Calculated properties

Formula	Case	Functional	Remark	Bader charge of N (ground state) [e]	Gain of electrons on the atom with a core hole (in the bands within about 1 eV of the Fermi level)
TiN(001)/a-SiO2/TiN(001) MIM structure with 1.7 added oxygen atoms per nm²	added N atom (bonded to 2 Si at 1.64 to 1.67 Å and 1 Ti at 1.98 Å; 1.9 Å into the amorphous SiO2 from the electrode's outer plane) at N on O's site (1.9 Å into the amorphous SiO2 from the electrode's outer plane) in a stack	DFT-r2SCAN	one small model of the interface	-2.20	-0.01